Computed values

Cl_O in low-density a-InGaZnO4 (5.24 g/cm³) (at an O site originally bonded to Ga at 1.82 Å, Zn at 1.90 Å, In at 2.11 Å) was studied in HSE06 (remark: a learned potential made the glass; not checked against measurements; one site in one model; the ion has left its site, so it's more like an interstitial near a neutral vacancy), where its (+1/-1) CTL below the CBM equals -0.17 eV. Within r²SCAN, N_O in amorphous Ga-Zn oxide (Ga:Zn = 5:1) (at an O site originally bonded to Ga at 1.83 Å, Ga at 1.86 Å, Ga at 1.93 Å) (remark: a learned potential made the glass; not checked against measurements, and a related check on crystals missed; the RPA puts such levels lower in energy; one site in one model; includes a lasting rearrangement of the glass) is found to have a (+1/-1) CTL below the CBM of 1.24 eV.